B8As3P5 in Cm by DFT (PBEsol) → ΔE_mix vs. P63mc BP and P63mc BAs 9.876 meV/atom, orientationally averaged effective hole mass (harmonic average) 0.341 m₀
B2AsP in Pmc21 by PBEsol+D3 (remark: doubtful: it includes the strain energy of another functional's geometry) → ΔE_mix vs. P63mc BP and P63mc BAs 6.613 meV/atom